r2SCAN meta-GGA predicts that Zn9Au2Y3 [Immm, orthorhombic] has an ωp of 3.75 eV, a root-mean-square Fermi velocity of 4.93 ×10⁵ m/s, an interconnect figure of merit ρλ of 19.4 ×10⁻¹⁶ Ω m², a minimum plasma frequency of 3.13 eV, a maximum plasma frequency of 4.75 eV and a resistivity scaling figure of merit ρλ for the best axis of 13.2 ×10⁻¹⁶ Ω m².
r2SCAN meta-GGA predicts that TiZrSc [P-6m2, hexagonal] has an ωp of 3.32 eV, a root-mean-square Fermi velocity of 3.09 ×10⁵ m/s, an interconnect figure of merit ρλ of 14.8 ×10⁻¹⁶ Ω m², a minimum plasma frequency of 2.92 eV, a maximum plasma frequency of 4.01 eV and a resistivity scaling figure of merit ρλ for the best axis of 10.6 ×10⁻¹⁶ Ω m².
r2SCAN meta-GGA gives Sc2MgS3 [P-3m1, trigonal] an ωp of 3.16 eV, a root-mean-square Fermi velocity of 4.14 ×10⁵ m/s, an interconnect figure of merit ρλ of 24.1 ×10⁻¹⁶ Ω m², a minimum plasma frequency of 1.02 eV, a maximum plasma frequency of 3.80 eV and a resistivity scaling figure of merit ρλ for the best axis of 16.6 ×10⁻¹⁶ Ω m².
r2SCAN meta-GGA predicts that Zn4Cu4Zr3 [C2/m, monoclinic] has an ωp of 3.10 eV, a root-mean-square Fermi velocity of 2.96 ×10⁵ m/s, an interconnect figure of merit ρλ of 16.4 ×10⁻¹⁶ Ω m², a minimum plasma frequency of 2.56 eV, a maximum plasma frequency of 3.35 eV and a resistivity scaling figure of merit ρλ for the best axis of 13.6 ×10⁻¹⁶ Ω m².
r2SCAN meta-GGA predicts that ZrCaP2 [R-3m, rhombohedral] has an ωp of 2.04 eV, a root-mean-square Fermi velocity of 5.63 ×10⁵ m/s, an interconnect figure of merit ρλ of 67.4 ×10⁻¹⁶ Ω m², a minimum plasma frequency of 1.77 eV, a maximum plasma frequency of 2.17 eV and a resistivity scaling figure of merit ρλ for the best axis of 60.4 ×10⁻¹⁶ Ω m².
r2SCAN meta-GGA gives ZrCu2Zn3 [P63/mmc] an ωp of 4.46 eV, a root-mean-square Fermi velocity of 5.46 ×10⁵ m/s, an interconnect figure of merit ρλ of 15.1 ×10⁻¹⁶ Ω m², a minimum plasma frequency of 3.71 eV, a maximum plasma frequency of 4.79 eV and a resistivity scaling figure of merit ρλ for the best axis of 13.1 ×10⁻¹⁶ Ω m².
r2SCAN+U gives PdNiAgF6 [P4_2nm, tetragonal] an ωp of 0.68 eV, a root-mean-square Fermi velocity of 1.09 ×10⁵ m/s, an interconnect figure of merit ρλ of 124 ×10⁻¹⁶ Ω m², a minimum plasma frequency of 0.16 eV, a maximum plasma frequency of 0.82 eV and a resistivity scaling figure of merit ρλ for the best axis of 84.5 ×10⁻¹⁶ Ω m².
r2SCAN+U predicts that cubic VBaO3 has an ωp of 3.11 eV, a root-mean-square Fermi velocity of 3.92 ×10⁵ m/s, an interconnect figure of merit ρλ of 19.9 ×10⁻¹⁶ Ω m² and a spin polarization P of the electric current of 100 %.
r2SCAN meta-GGA predicts that Al2Ag5Sr [Immm, orthorhombic] has an ωp of 5.73 eV, a root-mean-square Fermi velocity of 8.02 ×10⁵ m/s, an interconnect figure of merit ρλ of 12.8 ×10⁻¹⁶ Ω m², a minimum plasma frequency of 4.51 eV, a maximum plasma frequency of 6.31 eV and a resistivity scaling figure of merit ρλ for the best axis of 10.8 ×10⁻¹⁶ Ω m².
r2SCAN+rVV10 predicts that BiSn2In [R3m, rhombohedral] has an ωp of 7.10 eV, a root-mean-square Fermi velocity of 11.3 ×10⁵ m/s, an interconnect figure of merit ρλ of 11.9 ×10⁻¹⁶ Ω m², a minimum plasma frequency of 5.75 eV, a maximum plasma frequency of 9.23 eV and a resistivity scaling figure of merit ρλ for the best axis of 7.48 ×10⁻¹⁶ Ω m².
r2SCAN meta-GGA predicts that Co2TaHfH6 [Amm2, orthorhombic] has an ωp of 2.41 eV, a root-mean-square Fermi velocity of 2.58 ×10⁵ m/s, an interconnect figure of merit ρλ of 23.9 ×10⁻¹⁶ Ω m², a minimum plasma frequency of 1.71 eV, a maximum plasma frequency of 2.84 eV and a resistivity scaling figure of merit ρλ for the best axis of 18.1 ×10⁻¹⁶ Ω m².
r2SCAN meta-GGA gives AlPd2Ca [P6_3/mmc, hexagonal] an ωp of 6.20 eV, a root-mean-square Fermi velocity of 8.64 ×10⁵ m/s, an interconnect figure of merit ρλ of 11.4 ×10⁻¹⁶ Ω m², a minimum plasma frequency of 5.25 eV, a maximum plasma frequency of 6.63 eV and a resistivity scaling figure of merit ρλ for the best axis of 10.2 ×10⁻¹⁶ Ω m².